Simulation summary

Task: estimate the HSE06 result for an N dangling bond (two Si back-bonds) carrying added F in the interface region of Si₃N₄ on polar GaN (interface 2, GaN (0001̄) (N face)/amorphous Si₃N₄, d = 1.8 Å into the Si₃N₄) (remark: one site in one model; a metastable level; a lower structure may be missing; a nearby site is lower; a lower state of another sort isn't counted; the carrier is trapped on other atoms nearby; this method missed its lab check).
Answer: (+1/0) charge transition level above the VBM of GaN 1.04 eV

Q: What does r²SCAN+rVV10 give for the ligand transfer F* + Ga(CH3)3 → CH3* + GaF(CH3)2, which hands CH3 to a top Sn atom (originally bonded to 6 F) on SnF₄(001) surface (surface area of 1.65 nm² per cell) (remark: not checked against measurements)?
A: The energy of the most strongly bound state found relative to the separated reactants is -2.56 eV and the energy change from the most tightly bound state found to the separated products is 1.33 eV.

Task: estimate the ωB97M-V//ωB97X-D3(BJ) result for the gas-phase reaction Hf(CH3CH(CH3)O)4 + SiH3NHSiH3 → Hf(CH3CH(CH3)O)3(N(SiH3)2) + CH3CH(CH3)OH (second reactant: a molecular model of an imide bridge; surface modeled: silicon nitride) (remark: not checked against measurements; the saddle lies below the separated products).
Answer: activation enthalpy at 298 K relative to the separated reactants on the singlet surface -5.5 kJ/mol

Task: estimate the optB88-vdW//rev-vdW-DF2 result for CH₂OH adsorbed on Ru(0001) already carrying 5.9 C₂H₅ adsorbates per square nanometre (in-plane cell area 1.02 nm²) (remark: the same calculation in rev-vdW-DF2 missed its lab check on clean surfaces).
Answer: formation energy taking CH₄(g), H₂O(g) and H₂(g) as reference states 1.56 eV and shift in adsorption energy vs. the clean surface (positive if weaker) 0.74 eV

Task: estimate the rev-vdW-DF2 result for the band of the O-H stretch of OH bonded to Ru and Si (one mode per cell) at the reacting site before the step O-Ru(C5H5)* + H2O + H2O → O-Ru(OH)* + CpH + H2O (earlier: RuCp2 binds at O-H and loses Cp as CpH) on hydroxylated α-cristobalite SiO₂(101) (single silanols, 4.9 OH/nm²) (in-plane cell area of 1.6 nm²) (remark: such values missed their lab check in r2SCAN+rVV10).
Answer: harm. freq. 3664 cm⁻¹

Task: estimate the r²SCAN+rVV10 result for the reaction PHC(CH3)3* → PC(CH3)3* + H* (decomposition of an adsorbed fragment; the group's H moves to a surface Ge atom that is bonded to its site, and its P atom bonds to a surface Ge atom that is bonded to its site) at neighbouring atoms of two dimers in one row (Ge-PHC(CH3)3 and Ge-H) on otherwise clean Ge(001)-2×1 (2.56 nm² cell).
Answer: H-Ge bond length of the newly formed bond in the product 1.55 Å and P-Ge bond length of the newly formed bond in the product 2.35 Å

Task: estimate the r²SCAN on r²SCAN+rVV10 geometries result for a surface O atom (bonded to Mo of the adsorbate; 0.1 Å above the adsorbate-free surface's top heavy atom) beside intact adsorbed MoF6 on bare β-Ga2O3(010) (coverage 0.73 per nm²) (remark: the surface is metastable, as it has a lower form; partly dissociated, with a bond stretched by over 18%; at best metastable, as a reacted form is lower; a bond of the surface opens).
Answer: ground-state QTAIM charge of O -0.90 e

Task: estimate the PBEsol result for rutile-structured TiO₂ with 2 lanthanum substituted for titanium and 1 missing oxygen atom per 8 formula units (fully strained (110) epilayer on SnO₂, lowest-energy configuration sampled, SG P1, axes as in ideal rutile, a ≤ b) (remark: not checked against measurements; the rutile cell is probably only metastable; the rutile cell is partly reconstructed; for one orientation of the dopants; the film keeps a shear from its dopants' order).
Answer: lattice parameter a 4.896 Å, lattice constant b 5.074 Å and lattice constant c 3.245 Å